Computed values

R3m InGaZnO4 with Ge substituted for 4% of the In atoms (4.9×10²⁰ cm⁻³), Ga and Zn ordered into separate layers, periodic impurities in the neutral charge state, lattice vectors from r2SCAN before doping, SOC off | LAK on r²SCAN geometries (remark: not checked against measurements) | Fermi level relative to the conduction band minimum of the undoped host at the same electron concentration with a jellium background: 0.763 eV
Cl/Si0.5Ge0.5(100)-(2×1) with two Cl per dimer, one on each atom, O atom (bonded to Si and Ge of the surface) of reacted O3 (split into 2 × O (on Si) and O (on Ge and Si)), areal coverage of 0.82 per square nanometer | HSE06 ΔSCF on r²SCAN+rVV10 geometries (remark: one random arrangement of the alloy; other products may be lower) | O 1s binding energy (referenced to the vacuum level of the adsorbate-free surface, calibrated to one measured line): 536.57 eV
monoclinic (P21/c) Hf0.5Zr0.5O2 with Sc on 12.5% of the cation sites and compensating vacancies on 3.12% of the O sites, clamped to the polar phase's (111) plane at +2% biaxial strain, in its own lowest orientation, one quasi-random Hf14Zr14Sc4O62 cell | HSE06 on r²SCAN+rVV10 geometries (remark: not checked against measurements; the polar phase is strongly distorted) | relative energy with respect to the ferroelectric Pca2_1 film: 9.5 meV per formula unit
H-saturated diamond(100)-(2×1) dimer rows, one H per dimer atom, etch step (*C)2(*CH)CH + Br(g) → (*C)2(*CH)C• + HBr(g) (Br• taking H), lateral cell area of 1.01 nm² | HSE06-D3(BJ)//r²SCAN+rVV10 with a CCSD(T) cluster correction (remark: not checked against measurements; the gas has taken charge in one state, which semilocal DFT tends to put too low; without the halogen atom's spin-orbit coupling) | ΔE_ads before reaction (negative if bound): -0.41 eV
Ru in P63/mmc, in shear on (11-20) along [0001], other stresses relaxed | r2SCAN | ΔV/V0 at shear strain γ = 1.4%: 0.0 % | ΔV/V0 at shear strain γ = 3.5%: 0.1 % | ΔV/V0 at shear strain γ = 7%: 0.3 % | ΔV/V0 at shear strain γ = 10.5%: 0.7 %
sapphire (Al2O3), hafnium-zirconium pair (Hf(Al)–Zr(Al)), charge -1, spin 1/2, about C1 symmetry, nucleus: Al with 6 O at 1.82 to 1.99 Å, 3.5 Å from the atom with the most spin | PBEsol on HSE06 geometries (remark: the isotropic part lacks core polarization) | ²⁷Al isotropic hyperfine coupling constant: 29.1 MHz | ²⁷Al dipolar hyperfine coupling b (A∥ = a_iso + 2b): 0.48 MHz
N in-diffusion at the Si-terminated (021) surface of C49-TiSi2, axes a < c < b, 1.2 N atoms/nm², from its most stable site on the surface to that up to 2.37 Å deep | rev-vdW-DF2 (remark: not checked against measurements; the real surface would probably be partly covered by its own adatoms) | overall barrier height excluding zero-point energy: 2.48 eV | zero-point vibrational energy (ZPVE) correction to the barrier height: -0.02 eV | attempt frequency at 300 °C: 5.8e+12 s⁻¹
gaseous MoFCl3, name: trichlorofluoromolybdenum | binary-encounter-Bethe (BEB) theory on G0W0 levels//ωB97X-D3(BJ) (remark: not checked against measurements) | electron-impact total ionization cross section (TICS) at 10 eV: 0.0612 Å² | electron-impact total ionization cross section (TICS) at 12 eV: 0.292 Å² | electron-impact total ionization cross section (TICS) at 15 eV: 1.89 Å² | electron-impact total ionization cross section (TICS) at 20 eV: 5.63 Å² | electron-impact total ionization cross section (TICS) at 30 eV: 10.7 Å² | electron-impact total ionization cross section (TICS) at 50 eV: 14.7 Å²
cubic ZnS (F-43m) with Ga/(Ga+Zn) = 3.12% (8.0×10²⁰ cm⁻³), neutral dopants arranged periodically, fixed undoped r2SCAN cell, without spin-orbit interaction | r2SCAN (remark: not checked against measurements; its carriers are neither clearly free nor bound) | zone-folding-corrected conduction-band group velocity relative to the undoped band's, at the Fermi level that one electron per dopant would give: 0.94 | unfolded conduction-band spectral weight at the Fermi level expected for one electron per dopant: 82 % | Ga character of the conduction band at the Fermi level corresponding to one electron per dopant: 2.2 % | projected weight of the undoped conduction band on the atom to be replaced, at the level one electron per dopant would reach: 1.4 %
gaseous AlCl2(PH3), name: dichloro(phosphine)aluminium | binary-encounter-Bethe (BEB) theory on G0W0 levels//ωB97X-D3(BJ) (remark: not checked against measurements) | ⟨σ_ion v⟩ for Maxwellian electrons at kT_e = 2 eV: 7.3e-16 m³/s | ⟨σ_ion v⟩ for Maxwellian electrons at kT_e = 3 eV: 4.8e-15 m³/s | ⟨σ_ion v⟩ for Maxwellian electrons at kT_e = 5 eV: 2.7e-14 m³/s | ⟨σ_ion v⟩ for Maxwellian electrons at kT_e = 10 eV: 1.2e-13 m³/s
amorphous In-Ga-Zn oxide (In:Ga:Zn = 1:3:2), Zn atom (bonded to 4 O; 3.99 Å from the defect) at an O vacancy with one H 2.6 Å away (charge -1; as H on metal; the missing O was bonded to 1 Ga and 3 Zn; the metals nearest to the vacant site are Ga at 1.5 Å, Zn at 1.7 Å, Zn at 1.8 Å, Zn at 3.0 Å and Ga at 3.3 Å) | HSE06 on r²SCAN geometries (remark: such values missed their lab check; a learned potential made the glass; metals trap two of the electrons, and in HSE06 such forms are almost never as stable as charge +1) | C_Q(⁶⁷Zn): 24.3 MHz
prereaction complex for gas-phase formation of Ga(OH)3 and CH4 from Ga(CH3)(OH)2 and H2O by protonolysis, singlet spin state | ωB97X-D3(BJ) | Ga-C bond length (bond that breaks during the reaction): 1.96 Å | Ga–C Mayer BO (bond cleaved in the reaction): 1.07 | H-O bond length (bond that breaks during the reaction): 0.97 Å | H–O Mayer BO (bond cleaved in the reaction): 0.96 | r(Ga–O) for the bond made in the reaction: 2.19 Å | Mayer bond index of the Ga-O bond that the reaction creates: 0.34
indium zinc oxide (amorphous, 1 In per 5 Zn), O atom (bonded to 4 Zn; 2.77 Å from the defect) at an O vacancy (charge 0; the missing O was bonded to 4 Zn; nearest metals Zn at 1.7 Å, Zn at 1.8 Å, Zn at 1.9 Å, Zn at 2.1 Å and Zn at 3.2 Å) | HSE06 on r²SCAN geometries (remark: such values missed their lab check; a learned potential made the glass; it may ionize in a larger cell) | ¹⁷O quadrupolar coupling constant C_Q: -2.14 MHz
In at the Ru(0001)/bcc Ta(110) coincidence interface, interfacial solute density of one atom per 0.76 nm², 6:5 surface cells in coincidence at 19.5°, tantalum layer strained by 0.2% and -1.8% | RPBE (remark: not checked against measurements; an idealized interface, with no sites tried inside the Ta) | min E_seg vs. substitutional solute in bulk Ru (E_seg < 0: segregation favored): -0.40 eV
PtAl2 in Fm-3m, La on Al's site, rich limits set by the pure elements or spontaneous vacancies, ignoring other compounds | RPBE on r²SCAN geometries (remark: not checked against measurements; may not be converged with the cell's size) | dissolution energy of La from bulk La (Pt-rich): 0.00 eV | dissolution energy of La from bulk La (Al-rich): 1.32 eV
one nitrogen atom introduced into the amorphous W2C structure, one simulation cell, highest-energy saddle on the lowest-barrier system-spanning path, near neighbours W 1.88, 1.96, 2.15, 2.16 Å, without ZPE | PBEsol on rescaled r²SCAN geometries (remark: not checked against measurements; the chain of hops may not join up in DFT; for H in metallic glasses such barriers are mostly above the measured ones; a learned potential made the glass) | permeation activation energy (per atom, referenced to gas-phase N2): 1.18 eV
AlN, calcium-magnesium pair (Ca(Al)–Mg(Al)), charge 0, spin 1, about Cs symmetry, nucleus: Al with 4 N at 1.83 to 1.92 Å, 1.92 Å from the atom with the most spin, mean of 2 alike | HSE06 (remark: the ground state is unsure) | ²⁷Al CQ: 7.80 MHz | asymmetry of the EFG tensor: 0.45 | Voronoi spin population of the atom: -0.005 electrons | local s-channel spin population (PAW-sphere projection): -0.003 electrons | atomic p spin population ρp (PAW sphere): -0.006 electrons | d-projected spin magnetization within the atom's PAW sphere: 0.003 electrons
a-In–Ga–Zn–O with cation ratio In:Ga:Zn = 2:3:1, In atom (bonded to 6 O at 2.09 to 2.33 Å), quenched, defect-free, sample ID 8 | r2SCAN (remark: such values missed their lab check, which had only other elements; a learned potential made the glass) | quadrupole coupling constant C_Q of ¹¹⁵In: 125 MHz | asymmetry ηQ of the quadrupole coupling tensor: 0.79
3C-SiC in F-43m, carbon-site fluorine, q = +2, S = 1/2, n_def = 1 × 10²⁰ cm⁻³, no scattering by free electrons or holes | PBEsol (partly with r²SCAN force constants) + T-matrix and Boltzmann transport (remark: the same calculation in r2SCAN missed its lab check on dopants that give free carriers; leaves out scattering by the defect's spin or reorientation; from a small supercell, whose images affect the defect strongly; rough, as an atom is too loosely held to be harmonic) | ⟨τph-def⁻¹⟩ at 2 THz (mass difference only): 0.0047 ns⁻¹ | ⟨τph-def⁻¹⟩ at 3 THz (mass difference only): 0.025 ns⁻¹ | ⟨τph-def⁻¹⟩ at 4 THz (mass difference only): 0.089 ns⁻¹ | ⟨τph-def⁻¹⟩ at 6 THz (mass difference only): 0.60 ns⁻¹ | ⟨τph-def⁻¹⟩ at 8 THz (mass difference only): 3.0 ns⁻¹ | ⟨τph-def⁻¹⟩ at 12 THz (mass difference only): 2.2 ns⁻¹
(110) face of GaAs with no preadsorbed species, etch step SOCl2(g) → Cl (on 1 Ga) + SOCl (on 1 As) (SOCl2 breaking its S-Cl bond), periodic slab with a lateral area of 1.35 nm² | transition-state theory on r²SCAN+rVV10 (remark: not checked against measurements; a lower path may exist) | log10 of the reaction rate per free site in s⁻¹ from the gas phase at 1 Torr and 600 °C: 3.7 | log10 of the rate constant in s⁻¹ for reaction from the adsorbed state at 25 °C: 10.7 | log10 of the rate constant in s⁻¹ for reaction from the adsorbed state at 250 °C: 11.5 | log10 of the rate constant in s⁻¹ for reaction from the adsorbed state at 600 °C: 11.8
cyclo[C(CH2)CHCHCHCH] adsorbed on Si-terminated ZrSi2(021) (axes c < a < b) | rev-vdW-DF2 | adsorption zero-point energy difference, adsorbed minus free state: 0 eV | Bader charge on the adsorbate (net): -1.25 e | work function change upon adsorption at one adsorbate per 0.92 nm²: -0.68 eV | highest-frequency harmonic mode of the adsorbate: 3132 1/cm
parallel heterobilayer of MgBr2 on ZrSe2 with AbC AbC stacking, atomic planes listed from the bottom, A/B/C for anions, layers strained to share one in-plane unit cell | rev-vdW-DF2 (remark: not checked against measurements; sensitive to the choice of valence shells) | vertical distance between the nearest atomic planes of adjacent layers: 3.156 Å
α-cristobalite SiO2(101) with 4.9 single silanols per nm², O atom (in C4H10O2Sb; bonded to C and Sb) of the adsorbed product of the step O-H* + Sb(OEt)3 → O-Sb(OEt)2* + EtOH, coverage 0.61 per nm² | r²SCAN ΔSCF on r²SCAN+rVV10 geometries (remark: not checked against measurements; the product may have lower forms) | initial-state part of the O 1s shift (relative to O bonded to C and Sb in gaseous Sb(OEt)3): 0.44 eV
CoCp2 adsorbed on Ge(100)-(2×1), with one Cl on each dimer atom, adsorbed without dissociation, 0.78/nm² | rev-vdW-DF2//r²SCAN+rVV10 (remark: not checked against measurements; the gap nearly closes, so it's sensitive to the cell and method) | adsorption energy, defined as E(adsorbate/surface) − E(surface) − E(free adsorbate): -1.25 eV
Mo in Im-3m, F randomly substituted for Mo, 12.0 for every 100 atomic sites of the perfect crystal | PBEsol (remark: the lattice partly rebuilt itself on relaxing) | shortest F–F distance: 2.18 Å | d_min(F–Mo): 2.04 Å | shortest Mo–Mo distance: 2.46 Å
decomposition of adsorbed Rh(CH2CHCH2)(CO) to adsorbed Rh(CO) and adsorbed CH2CHCH2 on the Rh(100) surface | harmonic transition-state theory on RPBE//rev-vdW-DF2 | log₁₀ of the forward rate constant kf (s⁻¹) at 200 °C: 10.8 | log₁₀ of the forward rate constant kf (s⁻¹) at 300 °C: 11.1 | log₁₀ of the forward rate constant kf (s⁻¹) at 400 °C: 11.4 | log10(k_rev/s⁻¹) at 300 °C, per site at unit coverages: 11.4
bare Ni(111), ordered monolayer of the sulfonic acid C6H6O3S (R-SO3H → RSO3* + ½ H2, R = phenyl), 3.85 molecules per nm², 2 per cell | r²SCAN+rVV10 on rev-vdW-DF2 geometries (remark: not checked against measurements; uncertain by about 0.2 μB) | spin moment of the ferromagnetic slab after coating minus that before: 0.2 μB per molecule
(001)-oriented polar orthorhombic Hf0.5Zr0.5O2 (space group Pca2_1) between short-circuited titanium-terminated TiN(111) electrodes, 8 cation planes thick, ordered alloy, rock-salt TiN strained to fit the film, abrupt single-domain model, polarization counted from cubic fluorite, polarized from bottom to top, with one added O atom in the top electrode, one per 79 Å², neutral cell | r²SCAN+rVV10 (remark: not checked against measurements; an electrode reconstructed; the defect may be spread over several sites; the film became distorted at an interface) | nearest-neighbour Ti distance of the extra O after relaxation: 2.10 Å | distance from the added O to the nearest O (after relaxation): 2.88 Å | nearest-neighbour N distance of the extra O after relaxation: 2.94 Å
aqueous [Pb(C3H4N2)2(H2O)4]²⁺, distorted pentagonal pyramidal, singlet, ligand bound by 2 ring N, protonated at ring N ×2; ligand, in any protonation state: pyrazole | B3LYP-D4/C-PCM with no outer waters | highest harmonic vibrational frequency: 3846 1/cm
a-In–Ga–Zn–O with cation ratio In:Ga:Zn = 1:2:1, O atom (bonded to 2 Ga and 1 Zn at 1.82 to 1.96 Å), quenched, defect-free, sample ID 8 | r2SCAN (remark: such values missed their lab check; a learned potential made the glass) | ¹⁷O quadrupolar coupling constant C_Q: 5.75 MHz | asymmetry ηQ of the quadrupole coupling tensor: 0.43
Sn(NMe2)4 adsorbed on aminated monoclinic HfO2(001), with 3.8 bridging NH2 and 3.8 bridging OH per nm², adsorbed without dissociation, 0.95/nm² | RPBE-D3//r²SCAN+rVV10 (remark: not checked against measurements; the surface is metastable, as it has a lower form; at best metastable, as a reacted form is lower in r2SCAN+rVV10) | adsorption energy, defined as E(adsorbate/surface) − E(surface) − E(free adsorbate): -0.92 eV
GaN(10-10):F,H (one F per top Ga, one H per top N) with 3.0 N nm⁻² each swapped for 3 F, reaction N(surface) + 3 HF(g) → 3 F(surface) + NH3(g), lateral cell area of 0.99 nm² | HSE06//r²SCAN+rVV10 (remark: not checked against measurements; a rebuilt layer, which a real surface needn't reach) | average reaction energy from zero to this coverage: -1.09 eV | avg. reaction energy, initial coverage 2.0 nm⁻², final coverage as stated: -1.30 eV